Within PET-OMat-S (machine-learned potential), tetragonal LiZnPO4 (I-4) (-2% strain applied along the [001] axis) is found to have a strain-induced change in total energy of 0.626 meV per atom and a uniaxial tensile stress (negative in compression) of -0.783 GPa.

Within PBEsol+D3, InAlSb2 (R3m) (+6.75% shear strain between [1-100] and [0001]) is found to have a strain-induced change in total energy of 9.469 meV per atom and a tangential stress of 1.387 GPa.

Within PBE, BeO (F-43m) (+1.6% biaxial strain in the (111) plane, other dimensions held) is found to have a strain-induced change in total energy of 5.637 meV per atom and an average in-plane stress (tensile positive) of 8.251 GPa.

Within LDA, 4H-ZnS ((0001) plane strained biaxially by +1.6%) is found to have a strain-induced change in total energy of 5.025 meV per atom and an average in-plane stress (tensile positive) of 2.631 GPa.

hexagonal GaP ((11-20) plane strained biaxially by +1.5%) was studied in PBE+D3(BJ), where its strain-induced change in total energy equals 5.087 meV per atom and its average in-plane stress (tensile positive) equals 2.651 GPa.

orthorhombic HfTi3O8 (Cmmm) ((001) plane strained biaxially by -1%) was studied in SevenNet-l3i5 (machine-learned potential), where its strain-induced change in total energy equals 2.312 meV per atom and its average in-plane stress (tensile positive) equals -3.346 GPa.

Within PBE, monoclinic In3Al4P5As2 (Cm) (+3.6% shear, axes [001] and [010]) is found to have a strain-induced change in total energy of 4.398 meV per atom and a tangential stress of 1.645 GPa.

Within AM05, trigonal Zn4S3Se (P3m1) ((0001) plane strained biaxially by +0.5%) is found to have a strain-induced change in total energy of 0.343 meV per atom and an average in-plane stress (tensile positive) of 0.550 GPa.

monoclinic Pb8SeTe7 (C2/m) (+0.8% strain applied along the [010] axis) was studied in PET-MAD-S 1.6 (machine-learned potential), where its strain-induced change in total energy equals 0.236 meV per atom and its uniaxial tensile stress (negative in compression) equals 0.273 GPa.

monoclinic PtNi3GeSi3 (Pm) (+1.5% shear, axes [010] and [100]) was studied in PET-OMat-S (machine-learned potential), where its strain-induced change in total energy equals 0.815 meV per atom and its tangential stress equals 1.339 GPa.

Within CHGNet 0.3.0 (machine-learned potential), orthorhombic BaFe2S3 (Cmcm) (+3% shear, axes [100] and [001]) is found to have a strain-induced change in total energy of 0.690 meV per atom and a tangential stress of 0.356 GPa.

chalcopyrite CuGaSe2 ((001) plane strained biaxially by -1.6%) was studied in LDA, where its strain-induced change in total energy equals 3.181 meV per atom and its average in-plane stress (tensile positive) equals -1.536 GPa.

Within BKS (force field), orthorhombic SiO2 (Pna2_1) (+1.6% strain applied along the [001] axis) (remark: doubtful: this method may have relaxed the cell to another structure than the given one) is found to have a strain-induced change in total energy of 2.033 meV per atom and a uniaxial tensile stress (negative in compression) of 2.731 GPa.

monoclinic Rb2N2O3Se2S (Pm) ((001) biaxial strain, ε_∥ = +1.6%, ε_⊥ = 0) was studied in PBEsol, where its strain-induced change in total energy equals 0.299 meV per atom and its average in-plane stress (tensile positive) equals 0.293 GPa.

Within MACE-MPA-0 (machine-learned potential), NiAs-type MoN (+1% strain applied along the [1-100] axis) is found to have a strain-induced change in total energy of 1.570 meV per atom and a uniaxial tensile stress (negative in compression) of 5.013 GPa.

Within PBE, rhombohedral Zn2SnGeO6 (R3) ((10-10) biaxial strain, ε_∥ = +3%, ε_⊥ = 0) (remark: doubtful) is found to have a strain-induced change in total energy of 22.27 meV per atom.